Rh deposition on a Rh(111) substrate by thermal ALD with sequential CpRh(η2-C2H4)2 and (CH₃)₃CNH₂ exposures, doses: 10 Pa for 2 s then 100 Pa for 10 s, with 5 s purges; a mean-field microkinetic model on RPBE//rev-vdW-DF2 (worse than guessing on published processes) (remark: this model missed its lab check; the model has no sink for the precursor's carbon, so any that stays limits growth; no growth of Rh, with solid C favoured; that may be false, as this functional puts deposition too far uphill); net growth per cycle (GPC) of Rh at 300 °C: 0.00 atoms/nm²